Simulation summary

- PtSeTe [P2₁/m], neutral vacant selenium site, 24-atom supercell, elemental reference states: PET-MAD-S 1.6 (machine-learned potential) (remark: doubtful: it relaxed to a cell whose proportions differ from the given one's by over 8%) formation energy E_f 1.72 eV
- Na [Im3̄m], zirconium at a substitutional site, 1 of 32 replaced: GGA-PBEsol (remark: doubtful) substitutional energy 3.28 eV
- Cr3PdN [R-3m], Ni substituting for Pd, 1 in 7: r²SCAN density of states within about 0.4 eV of the Fermi energy 0.961 states/eV per atom, spin polarisation in the vicinity of the Fermi level 33.06 %, total magnetization of the cell 39.68 μ_B, maximum local spin moment 2.110 μ_B
- AuCo₂S₄ [I4₁/amd], substitutional copper on the gold site, 1 of 4 replaced: DFT-LDA density of states within about 0.4 eV of the Fermi energy 0.499 states/eV per atom
- BiAgMg (110) surface [F4̄3m], t_film = 16.4 Å: HSE work function Φ 4.16 eV
- ordered ZnS₀.₂₅Se₀.₂₅Te₀.₅ [R3m], substitutional antimony on the zinc site (next to 3 S and 1 Te), 1 of 16 replaced: r²SCAN unit-cell edge length a 4.176 Å, unit-cell parameter c 40.48 Å, mean dopant-site bond length (CN = 4) 2.849 Å, change in cell volume per atom 2.789 %
- SnGa₂Mn₂ [P3̄m1]: SOGGA density of states within about 0.2 eV of the Fermi energy 0.738 states/eV per atom, spin polarisation in the vicinity of the Fermi level -57.78 %, maximum local spin moment 2.580 μ_B
- Ca3Y3AgS8 [R-3m]: r²SCAN unit-cell edge length a 7.890 Å, unit-cell parameter c 19.48 Å
- Sc₅Sb₄Bi [Immm], neutral vacant scandium site (site 2 of 3), 30-atom supercell, elemental reference states: r²SCAN formation energy E_f 4.07 eV
- CoSe [P-3m1], neutral Se vacancy, 36-atom cell, Co-rich: rVV10 formation energy E_f 2.67 eV
- ordered PbS₀.₂Se₀.₈ [I4/m]: PET-OMat-S (machine-learned potential) polycrystalline shear modulus in the Voigt-Reuss-Hill approximation 23.11 GPa, modulus of elasticity (Hill average) 59.25 GPa, single-crystal elastic constant C11 97.47 GPa, single-crystal elastic constant C12 25.55 GPa, single-crystal elastic constant C13 12.87 GPa, single-crystal elastic constant C33 110.2 GPa
- GePbC [P-3m1]: DFT-LDA (remark: doubtful: it includes the strain energy of another functional's geometry) formation energy from the elements 0.90 eV atom⁻¹
- GaAlBAs3 [Imm2], (100) surface, 5.6 Å film: HISS (remark: doubtful: the run may have ended in a false, metastable or unconverged electronic or spin state) calculated energy band gap 0.00 eV
- Al₂CuAg₂ [R3̄m]: DFT-LDA calculated energy band gap 0.00 eV
- VNbO₅ [C2], neutral vanadium-on-niobium antisite, supercell of 28 atoms: GGA-PBEsol calculated maximum bandgap in the neighbourhood of the Fermi energy 1.472 eV, calculated energy gap between occupied and unoccupied states 1.472 eV
- NbS₂F₂ [P1̄], neutral vacant niobium site, supercell of 30 atoms: rVV10 total magnetization of the cell 1 μ_B, maximum local spin moment 0.271 μ_B
- Mo₄BSi (101) surface [P4/mcc], t_film = 7.4 Å: r²SCAN mean distance to the closest neighbouring atom 2.318 Å, z_max − z_min of the slab's atomic positions 6.160 Å, min. internuclear distance 2.002 Å
- ordered Ge₀.₂Si₀.₈O₂ [F222]: optB86b-vdW calculated maximum bandgap in the neighbourhood of the Fermi energy 5.035 eV, calculated energy gap between occupied and unoccupied states 5.035 eV
- HfSTe [P2/m]: PET-MAD-S 1.6+D3(BJ) (machine-learned potential) formation energy from the elements -1.44 eV atom⁻¹
- VNiO₄ (110) surface [C2/c], t_film = 9.0 Å: BLYP calculated energy band gap 0.27 eV
- GaPt₂Fe (100) surface [I4/mmm], t_film = 5.8 Å: r²SCAN (remark: doubtful: the run may have ended in a false, metastable or unconverged electronic or spin state) work function Φ 4.90 eV
- CoGdSi₃ [I4mm]: GGA-PBEsol net magnetization 1.37 μB per atom
- fluorite-type In₂Au, substitutional titanium on the indium site, doped with 25% titanium: SG4 density of states within about 0.4 eV of the Fermi energy 0.505 states/eV per atom
- ZrHfCN (112̄0) surface [P3m1], t_film = 8.0 Å: GGA-PBEsol surface energy per unit area 3.12 J m-2
- Sc3AuAl2 [P4/mmm], (110) surface, 4.8 Å film: GGA-PBEsol density of states within about 0.2 eV of the Fermi energy 1.193 states/eV per atom
- ordered NbMo₀.₇₅W₀.₂₅B [Cm]: r²SCAN density of states within about 0.4 eV of the Fermi energy 0.333 states/eV per atom, mixing enthalpy with respect to Cmcm NbMoB and Cmcm NbWB -0.405 meV/atom
- Al₂BAs₃ [I4̄m2], neutral arsenic-on-boron antisite, 30-atom supercell, elemental reference states: LAK (remark: doubtful: it includes the strain energy of another functional's geometry) formation energy E_f 0.60 eV
- chalcopyrite InCuS₂ [I4̄2d]: HISS calculated maximum bandgap in the neighbourhood of the Fermi energy 1.926 eV, calculated energy gap between occupied and unoccupied states 1.926 eV [measured: band gap = 1.5 eV (chalcopyrite, 298 K)]
- GaScMg (101̄0) surface [P6₃/mmc], t_film = 8.2 Å: MACE-MPA-0 (machine-learned potential) surface energy per unit area 1.37 J m-2
- Sc3Ir2Cu [P4/mmm], (110) surface, 6.7 Å film: GGA-PBEsol density of states within about 0.2 eV of the Fermi energy 0.619 states/eV per atom
- BaCs₂I₄ (010) surface [C2/m], t_film = 7.6 Å: HSE valence band maximum below the vacuum level 6.00 eV
- ordered Ta₀.₂Nb₀.₈C [R3̄m]: HSE density of states within about 0.4 eV of the Fermi energy 0.298 states/eV per atom